Calculated properties

rev-vdW-DF2 gives an ordered monolayer of the silanetriol C2H8O3Si (O-H* + R-Si(OH)3 → O-Si(OH)2R* + H2O, R = ethyl) on 4H-SiC(0001) with one OH on every top-layer Si atom (coverage 4.88 molecules nm⁻², 2 per surface cell) (remark: this kind of calculation missed its lab check; on the hexagonally stacked one of this polytype's two terraces; such changes were mostly too negative; the silanes aren't cross-linked; the uncoated slab has two close forms, which differ in work function) a change in work function on coating (the step in the vacuum level, with no band bending) of -0.17 eV.

HSE06 on r2SCAN geometries predicts that an In atom (bonded to 6 O; to 5 O without the defect; 3.61 Å from the defect) at an O vacancy (charge +2; the missing O was bonded to 3 In and 1 Zn; nearest metals Zn at 1.3 Å, In at 2.3 Å, In at 2.4 Å, In at 2.9 Å and Zn at 3.2 Å) in amorphous In-Zn oxide (In:Zn = 5:1) (remark: such values missed their lab check, which had only other elements; a learned potential made the glass; includes a lasting rearrangement of the glass) has a quadrupole coupling C_Q of ¹¹⁵In of -216 MHz.

ωB97M-V/SMD//B3LYP-D4 gives the breaking of the Nb-O bond in a cluster model of Nb₂O₅, NbO(OH)₂-ONbO(OH)₂, on reaction with HF₂⁻ in the aqueous phase (3 additional explicit water molecules, 1 M etchant, alternative to the lowest pathway found, incoming group binds to the metal first) (remark: this method missed its lab check; rough, as a constrained structure stands in for a saddle; the metal has fewer neighbors than in many solids, so may react far more easily than its film; the metal may hold too few waters; ωB97M-V's barriers on metals are below measured ones; forms with a further bridge, which can be much lower, were left out) a Gibbs energy barrier at 25 °C (largest rise from the reactants or any minimum reached first) of 58.7 kJ/mol.

HSE06 predicts that a rhodium atom occupying a hafnium lattice site in ordered Hf₀.₅Zr₀.₅O₂ (space group Pc) (polar orthorhombic phase, Hf and Zr in alternate (001) planes, charge 0, spin 1/2, about C1 symmetry, nucleus: O with 1 Rh at 1.98 Å, 1 Zr at 2.21 Å and 1 Hf at 2.22 Å, 1.98 Å from the atom with the most spin) has a principal ¹⁷O hyperfine value (smallest in size) of 6.75 MHz, a principal ¹⁷O hyperfine value (middle in size) of 10.2 MHz, a principal ¹⁷O hyperfine value (largest in size) of -44.0 MHz and a core-polarization part of the isotropic ¹⁷O hyperfine coupling of 13.1 MHz.

r2SCAN gives an O atom (bonded to 2 In and 2 Zn; 2.57 Å from the defect) at an O vacancy holding two H (charge +2; as one H on metal and a hydroxyl; the missing O was bonded to 4 In; nearest metals In at 2.1 Å, In at 2.3 Å, In at 2.3 Å, In at 2.7 Å and Zn at 3.7 Å) in amorphous indium-zinc oxide (2:1 In:Zn) (remark: such values missed their lab check; a learned potential made the glass) a quadrupole coupling C_Q of ¹⁷O of 3.52 MHz and a field-gradient asymmetry η of 0.54.

transition-state theory on r2SCAN+rVV10 gives the reaction O-BH2* + H2O → O-BH(OH)* + H2 (co-reactant's ligand exchange; following O-H* + BH3 → O-BH2* + H2; the grafted B is bonded to one O of the surface) on (101)-oriented alpha-cristobalite SiO₂ with a silanol number of 4.9 OH/nm2 (all single silanols) (calculated in a cell of 1.63 square nanometers) (remark: this method missed its lab check on barriers) a log10 of the rate constant of crossing the barrier in s⁻¹ (from the adsorbed state, 300 °C) of 6.7 and a log10 of the rate constant of crossing the barrier in s⁻¹ (from the adsorbed state, 400 °C) of 7.5.

rev-vdW-DF2 predicts that the phosphorus atom adsorbed on the (110) surface of niobium (P coverage 1.6 atoms/nm², lowest-energy site) (remark: this method missed its lab check on pure metals) has an adsorption energy (P taken from gaseous PH3 minus 3/2 H2, negative if exothermic) of -2.25 eV.

a mean-field microkinetic model on r2SCAN+rVV10//rev-vdW-DF2 (worse than guessing on published processes) gives thermal ALD of NiSi on Ni/Si-terminated NiSi(010) (axes b < a < c) from NiCp2, then Si3H8 (doses: 10 Pa for 2 s then 100 Pa for 10 s, with 5 s purges) (remark: this model missed its lab check; growth from the precursor alone may be false; the model has no sink for the precursor's carbon, so any that stays limits growth; no growth of NiSi; that may be false, as this functional puts deposition too far uphill) a net Ni growth per cycle (100 °C) of 0.00 atoms/nm² and a net Si growth per cycle (100 °C) of 0.0066 atoms/nm².